Simulation summary

* amorphous HfO2 with 6.7 OH per nm², reaction O-[C3H9Si]* + InMe3 → O-InMe2* + [C3H9Si]Me (InMe3 = trimethylindium) at a full inhibitor layer of (dimethylamino)trimethylsilane (bound by SiMe3(NMe2) + H* → SiC3H9* + C2H7N; 2.5 per nm²), less one molecule per cell,, 1.19 nm² cell: optB88-vdW//r2SCAN+rVV10 (remark: not checked against measurements; one patch of a glass that a learned potential made) ΔE‡ relative to the separated reactants 1.18 eV, activation energy from the adsorbed state 2.40 eV, adsorbed-product state energy with respect to the isolated reactants -0.38 eV, overall reaction energy, separated reactants to separated products 0.22 eV
* bare Pt(111) slab, reaction C6H15O3Si* → C6H14O3Si + H* at a full inhibitor layer of trimethoxy(propyl)silane (bound by Si(nPr)(OMe)3 → SiC6H15O3* + ½ H2; 1.8 per nm²), supercell area of 1.67 nm²: r2SCAN+rVV10 (remark: this method missed its lab check on layers' densities and losses) activation energy 0.82 eV, heat of reaction at the DFT energy level (ΔE), to adsorbed products 0.35 eV, reaction energy to the separated products 2.05 eV, gaseous product desorption energy 1.70 eV
* bare TiN(100), reaction MoCl5 → MoCl4* + Cl* at a full inhibitor layer of methanesulfonic acid (bound by MeSO3H → CH3SO3* + ½ H2; 5.6 per nm²), 1.78 nm² cell: rev-vdW-DF2//r2SCAN+rVV10 (remark: not checked against measurements; from a constrained structure, not a true saddle; the adsorbed precursor is ionized, so this holds only at about one per cell) activation energy from the adsorbed state 4.54 eV
* bare W(110) slab, reaction HfCp(NMe2)3 → Hf(C5H5)(NMe2)2* + NMe2* (HfCp(NMe2)3 = (cyclopentadienyl)tris(dimethylamido)hafnium) at a full inhibitor layer of butyltrihydroxysilane (bound by Si(nBu)(OH)3 → SiC4H11O3* + ½ H2; 5.4 per nm²), lateral cell area 1.48 nm², under 10 Pa of gas: transition-state theory on rev-vdW-DF2//r2SCAN+rVV10 (remark: not checked against measurements; a surface atom is drawn up, over an unknown barrier; from a constrained structure, not a true saddle; with estimated vibrations) log10(k/s⁻¹) from the adsorbed state at 250 °C -94.3
* bare Ru(0001) slab, reaction [C5H14NSi]* + Cu(hfac)2 → hfac* + [C5H14NSi]Cu(hfac)* (Cu(hfac)2 = bis(hexafluoroacetylacetonato)copper) at a full inhibitor layer of (dimethylamino)trimethylsilane (bound by SiMe3(NMe2) → SiC5H14N* + ½ H2; 1.9 per nm²), supercell area of 1.57 nm²: r2SCAN+rVV10 (remark: not checked against measurements; from a constrained structure, not a true saddle; the adsorbed precursor is ionized, so this holds only at about one per cell) activation energy from the adsorbed state 0.90 eV
* SiO₂ (amorphous, 4.1 surface F per nm²), reaction F* + MoOCl4 → Cl* + MoOFCl3, supercell area of 1.45 nm²: rev-vdW-DF2//r2SCAN+rVV10 (remark: not checked against measurements; one patch of a glass that a learned potential made; the slab has a lower form) adsorbed-product state energy with respect to the isolated reactants 0.11 eV, overall reaction energy, separated reactants to separated products 0.41 eV, gaseous product desorption energy 0.29 eV
* Si(100)-(2×1), with one OH and one H on each dimer, and every OH on the same side of the row, (cyclopentadienyl)tris(dimethylamido)hafnium adsorbed, 1.18 nm² cell, gas at 10 Pa: transition-state theory on rev-vdW-DF2//r2SCAN+rVV10 (remark: not checked against measurements) log10(equilibrium coverage) of the molecularly adsorbed species at 250 °C, as a fraction of sites and with reactions neglected -9.0
* bare Mo(110) slab, reaction C7H15F3NSi* → CH2* + C6H13F3NSi* at a full inhibitor layer of (dimethylamino)dimethyl(3,3,3-trifluoropropyl)silane (bound by SiMe2(C2H4CF3)(NMe2) → SiC7H15NF3* + ½ H2; 2.0 per nm²), supercell area of 1.54 nm²: rev-vdW-DF2//r2SCAN+rVV10 (remark: r2SCAN+rVV10 missed its lab check on layers' densities and losses; the reference surface relaxed to a lower form) activation energy 0.31 eV
* (0001) surface of wurtzite CoO bearing 5.7 bridging OH groups per square nanometre, representing cobalt native oxide, reaction C3H9OSi* + H2 → C3H10OSi + H* at a full inhibitor layer of (dimethylamino)trimethylsilane (bound by SiMe3(NMe2) + H* → SiC3H9* + C2H7N; 2.8 per nm²), supercell area of 1.40 nm²: rev-vdW-DF2//r2SCAN+rVV10 (remark: r2SCAN+rVV10 missed its lab check on layers' densities and losses; this method nearly closes the oxide's gap) ΔE‡ relative to the separated reactants 0.55 eV, largest Ea from a path minimum 0.36 eV, adsorbed-product state energy with respect to the isolated reactants 0.40 eV, overall reaction energy, separated reactants to separated products 1.26 eV, gaseous product desorption energy 0.86 eV
* a-Al₂O₃ with an OH site density of 7.2 sites/nm², bis(2,4-dimethylpentadienyl)ruthenium adsorbed, supercell area of 2.22 nm²: r2SCAN+rVV10 (remark: one patch of a glass that a learned potential made; the slab has a lower form) dipole moment change per cell upon adsorption (positive end outward = positive) 0.40 e Å, ZPVE contribution to the adsorption energy 0.04 eV, ΔS_ads^harm at 250 °C, 1 bar -190 J/(mol K)
* bare Cu(111) slab, bis(diethylamino)silane adsorbed on a full inhibitor layer of butanethiol (bound by BuSH → C4H9S* + ½ H2; 6.1 per nm²), lateral cell area 1.48 nm², under 10 Pa of gas: transition-state theory on optB88-vdW//r2SCAN+rVV10 (remark: not checked against measurements; with estimated vibrations) log10(equilibrium coverage) of the molecularly adsorbed species at 250 °C, as a fraction of sites and with reactions neglected -9.0
* amorphous MoO3 with 4.1 OH per nm² (a model of molybdenum's native oxide), reaction O-H* + MoO2Cl2 → O-MoO2Cl* + HCl at a full inhibitor layer of bis(dimethylamino)dimethylsilane (bound by SiMe2(NMe2)2 + H* → SiC4H12N* + C2H7N; 2.0 per nm²), 1.46 nm² cell, gas at 10 Pa: transition-state theory on HSE06-D3(BJ)//r2SCAN+rVV10 (remark: not checked against measurements; from a constrained structure, not a true saddle; one patch of a glass that a learned potential made; with estimated vibrations) log10 of net reaction events per site per second at 250 °C, disregarding competing reactions -3.6, log10 of net reaction events per site per second at 400 °C, disregarding competing reactions -3.0, log10 of net reaction events per site per second at 550 °C, disregarding competing reactions -2.6
* bare cubic TaN(100), distorted, MoO2Cl2 adsorbed on a full inhibitor layer of bis(dimethylamino)dimethylsilane (bound by SiMe2(NMe2)2 → SiC4H12N* + C2H6N*; 1.3 per nm²), supercell area of 1.54 nm²: transition-state theory on optB88-vdW//r2SCAN+rVV10 (remark: not checked against measurements; its electronic state is in doubt; the ideal slab's distortion is peculiar to this cell; with estimated vibrations) Arrhenius activation energy Ea,des for desorption of the intact molecule, T = 400 °C 4.73 eV, common logarithm of k_des in s⁻¹ for the molecularly adsorbed species leaving intact at 250 °C -25.9, common logarithm of k_des in s⁻¹ for the molecularly adsorbed species leaving intact at 400 °C -15.7, common logarithm of k_des in s⁻¹ for the molecularly adsorbed species leaving intact at 550 °C -9.2
* hydroxyl-covered wurtzite ZnO(0001) (bridging OH coverage 5.6 nm⁻²), reaction C3H9OSi* + H* → C3H10OSi at a full inhibitor layer of (dimethylamino)trimethylsilane (bound by SiMe3(NMe2) + H* → SiC3H9* + C2H7N; 2.8 per nm²), supercell area of 1.44 nm²: transition-state theory on rev-vdW-DF2//r2SCAN+rVV10 (remark: r2SCAN+rVV10 missed its lab check on layers' densities and losses; the polar slab has an unscreened field; the saddle may be that of another motion) log10 of net reaction events per site per second at 150 °C, disregarding competing reactions -8.5, log10 of net reaction events per site per second at 250 °C, disregarding competing reactions -3.4, log10 of net reaction events per site per second at 350 °C, disregarding competing reactions 0.0, log10 of net reaction events per site per second at 450 °C, disregarding competing reactions 2.4